DFT results

Calculations on Cs2F6NaTl (Fm-3m, No. 225) with GW (G0W0 from PBE) yield a theoretical minimum direct energy gap of 6.585 eV. Calculations on TiAl3-type InPd3 (I4/mmm, No. 139) with PET-OMAD-S (machine-learned potential) yield a mean atomic volume of 15.6 Å^3/atom. With MACE-MPA-0+D3(BJ) (machine-learned potential), we obtain for CaS2Se2Zn3 (R3m, No. 160) (remark: without LO-TO splitting) an ω_max(Γ) of 324 cm^-1. Calculations on GeSn3Zr4 (P-43m, No. 215) with DFT-PBEsol yield a DOS within ~0.2 eV of EF of 0.540 states/eV per atom.